{"formula": "MgZn₃O₄", "sg": "#156", "case": "neutral Zn monovacancy (site 6 of 6), simulation box of 48 atoms", "xc": "DFT (PBEsol)", "remark": "doubtful: the moment doesn't fit the electron count, so bands are partly filled on this k-mesh", "total magnetization of the cell [Bohr magnetons]": 1.605, "max. atomic spin moment m_s [Bohr magnetons]": 0.323}
{"formula": "In₃GaN₄", "sg": "#156", "case": "neutral In monovacancy (site 2 of 3), simulation box of 32 atoms", "xc": "DFT (PBEsol)", "total magnetization of the cell [Bohr magnetons]": 2.932, "max. atomic spin moment m_s [Bohr magnetons]": 0.465}
{"formula": "Al₂SeS", "case": "Cd incorporated on the Al sublattice (next to 1 Al and 3 S) in a sheet, 7.14% Cd-doped", "xc": "DFT-LDA", "total magnetization of the cell [Bohr magnetons]": 1, "max. atomic spin moment m_s [Bohr magnetons]": 0.240}
{"formula": "Mg₂GeHfO₆", "sg": "#146", "case": "Al incorporated on the Hf sublattice, 1 out of 4", "xc": "DFT (PBEsol)", "total magnetization of the cell [Bohr magnetons]": 1, "max. atomic spin moment m_s [Bohr magnetons]": 0.116}
{"formula": "HfZr₃O₈", "sg": "#121", "case": "neutral Zr monovacancy (site 1 of 2), simulation box of 24 atoms", "xc": "DFT (PBE)", "total magnetization of the cell [Bohr magnetons]": 3.999, "max. atomic spin moment m_s [Bohr magnetons]": 0.507}
{"formula": "InGa₃B₂P₆", "sg": "#156", "case": "neutral P monovacancy (site 5 of 6), simulation box of 36 atoms", "xc": "r2SCAN meta-GGA", "remark": "doubtful: the moment doesn't fit the electron count, so bands are partly filled on this k-mesh", "total magnetization of the cell [Bohr magnetons]": 1.249, "max. atomic spin moment m_s [Bohr magnetons]": 0.073}
{"formula": "InAlAs₂", "sg": "#46", "case": "neutral Al antisite on the As site (next to 1 Al and 3 In), simulation box of 32 atoms", "xc": "PBE+D3(BJ)", "remark": "doubtful: the moment doesn't fit the electron count, so bands are partly filled on this k-mesh", "total magnetization of the cell [Bohr magnetons]": 0.584, "max. atomic spin moment m_s [Bohr magnetons]": 0.175}
{"formula": "GeSi5", "sg": "P-3m1", "case": "Bi substituting for Ge, 1 in 8", "xc": "r2SCAN meta-GGA", "remark": "doubtful: the moment doesn't fit the electron count, so bands are partly filled on this k-mesh", "total magnetization of the cell [Bohr magnetons]": 0.582, "max. atomic spin moment m_s [Bohr magnetons]": 0.013}